Computed values

1. clean (0001)-oriented α-Al2O3 surface, surface Al atom (bonded to 3 O, and to N of the adsorbate; 0.3 Å above the adsorbate-free surface's top heavy atom; one of 3 alike) beside intact adsorbed Hf(NEtMe)4, adsorbate coverage of 0.73 per nm²: HSE06 ΔSCF on r2SCAN+rVV10 geometries (remark: its lab check passed, but had no case like this; its calibration, in a metal, may not carry over) Al 2p3/2 BE (vs. E_vac of the adsorbate-free surface, one-point calibration to experiment) 77.93 eV
2. bare MgO(100), Al atom (bonded to 2 C and Cl, and to O of the surface) of intact adsorbed AlMe2Cl, coverage 0.71 per nm²: r2SCAN ΔSCF on r2SCAN+rVV10 geometries (remark: its lab check passed, but had no case like this; its calibration, in a metal, may not carry over) Al 2p3/2 BE (vs. E_vac of the adsorbate-free surface, one-point calibration to experiment) 77.61 eV
3. bare RuAl (110) substrate, surface Al atom (bonded to 6 Ru and 3 Al, and to 2 C of the adsorbate; 0.3 Å below the adsorbate-free surface's top heavy atom) beside reacted HfCp(NMe2)3 (split into C11H22HfN3 (on Al and Ru) and H (on Ru)), adsorbate coverage of 1.00 per nm²: PBEsol ΔSCF on r2SCAN+rVV10 geometries (remark: its lab check passed, but had no case like this; its calibration, in a metal, may not carry over; other products may be lower) binding energy of the Al 2p3/2 photoemission line (zero at the Fermi level, calibrated using one measured line) 71.97 eV
4. bare Al(111), surface Al atom (bonded to 6 Al, and to N of the adsorbate; 0.3 Å above the adsorbate-free surface's top heavy atom) beside the adsorbed product of the step SiMe3* → SiMe2* + Me* (earlier: SiMe3(NMe2) dissociates at its bond to NMe2), coverage 0.91 per nm²: RPBE ΔSCF on r2SCAN+rVV10 geometries (remark: its lab check passed, but had no case like this; the product may have lower forms) binding energy of the Al 2p3/2 photoemission line (zero at the Fermi level, calibrated using one measured line) 72.99 eV, Al 2p3/2 relative binding energy (substrate line set to zero) 0.34 eV
5. bare AlN (10-10) substrate, surface Al atom (bonded to 3 N, and to Cl of the adsorbate; 0.1 Å above the adsorbate-free surface's top heavy atom) beside reacted BCl3 (split into BCl2 (on Al and N) and Cl (on Al)), adsorbate coverage of 1.08 per nm²: PBEsol ΔSCF on r2SCAN+rVV10 geometries (remark: its lab check passed, but had no case like this; its calibration, in a metal, may not carry over; other products may be lower) Al 2p3/2 BE (vs. E_vac of the adsorbate-free surface, one-point calibration to experiment) 77.63 eV
6. α-cristobalite SiO2(101) with 4.9 single silanols per nm², Al atom (in AlCl3HHfO2; bonded to 2 O, and to 2 O of the surface) of the adsorbed product of the step Al-O-H* + HfCl4 → Al-O-HfCl3* + HCl (earlier: AlMe3 monomer binds at O-H and loses Me as CH4, then H2O replaces the grafted group's Me with OH, releasing CH4 (twice)), coverage 0.61 per nm²: r2SCAN ΔSCF on r2SCAN+rVV10 geometries (remark: its lab check passed, but had no case like this; its calibration, in a metal, may not carry over; the product may have lower forms) Al 2p3/2 BE (vs. E_vac of the adsorbate-free surface, one-point calibration to experiment) 80.24 eV
7. bare NiAl (110) substrate, surface Al atom (bonded to 6 Ni and 4 Al, and to O of the adsorbate; 0.1 Å above the adsorbate-free surface's top heavy atom; one of 2 alike) beside intact adsorbed HCHO, adsorbate coverage of 1.08 per nm²: RPBE ΔSCF on r2SCAN+rVV10 geometries (remark: its lab check passed, but had no case like this; its calibration, in a metal, may not carry over) binding energy of the Al 2p3/2 photoemission line (zero at the Fermi level, calibrated using one measured line) 72.87 eV